Calculated properties

| Compound | Symmetry | Case | Method | Result |
|---|---|---|---|---|
| Zr4C2P | Cmcm | - | DFT-r2SCAN | number of 4d electrons per zirconium atom in filled states 3.0; number of 2p electrons per carbon atom in filled states 3.3; centre of gravity of the occupied C 2p states with respect to the Fermi energy -3.11 eV; number of 3p electrons per phosphorus atom in filled states 3.8; centre of gravity of the occupied P 3p states with respect to the Fermi energy -4.05 eV |
| AtBr3K4 | Cmmm, #65 | - | r2SCAN+rVV10 | average volume per atom 37.8 Å³/atom |
| Ca4NpN4 | C2/m | 237Np Mössbauer spectrum | DFT-r2SCAN | Np IS vs. NpAl2 -37 mm/s |
| BaCaPdSr2 | P4/mmm, #123 | - | DFT-r2SCAN | mean Bader atomic volume of barium 53.9 Å^3; mean Bader atomic volume of strontium 31.7 Å^3; mean Bader atomic volume of calcium 31.1 Å^3; mean Bader atomic volume of palladium 69.2 Å^3 |
| Co4Ni2Y3 | P-6m2, #187 | - | DFT-r2SCAN | electronic density of states at the Fermi level N(E_F) 0.67 per eV per atom |
| CuPdY | P-6m2, #187 | - | DFT-r2SCAN | average imaginary part of the interband relative permittivity (800–2500 nm) 30 |
| PdPtV2 | Cmmm, #65 | - | DFT-r2SCAN | abs(m_spin) on V (SOC) 1.20 Bohr magnetons |
| NiRhTaO6 | P42nm | - | r2SCAN+U shifted to the HSE06 gap | refractive index perpendicular to the c axis at 589 nm 2.55; n (E ∥ c, λ = 589 nm) 3.14 |
| N6NbY5 | C2/m, #12 | - | DFT-r2SCAN | CIE L* 43; colour parameter a* 7; CIELAB b* -19; chroma C* 20 |
| BeCaCl5Na | C2/c, #15 | - | r2SCAN+rVV10 | convex hull distance ΔE_hull 39 meV per atom; cohesive energy of the solid 3.92 eV per atom; density 2.11 g cm⁻³ |
| BaCoP | Cmce, #64 | - | DFT-r2SCAN | maximum spin moment within an atomic sphere 0.90 Bohr magnetons; energy difference E_non-AM − E_AM between the most stable non-altermagnetic and altermagnetic orders -32 meV per magnetic atom |
| AsFeLi4O6 | C2, #5 | - | r2SCAN+U shifted to the HSE06 gap | direct absorption edge (α = 1 μm⁻¹) 3.81 eV; theoretical absorption edge offset above E_g 0.19 eV; direct absorption edge (α = 10 μm⁻¹) 4.79 eV; direct absorption coefficient at 589 nm 0.00 per μm; ideal PCE at 0.5 μm absorber thickness (direct transitions only) 0.3 % |